Computed values

Ta3Nb8 [C2/m, no. 12] / SOGGA (remark: doubtful: it includes the strain energy of another functional's geometry) / formation energy from the elements: 0.01 eV atom⁻¹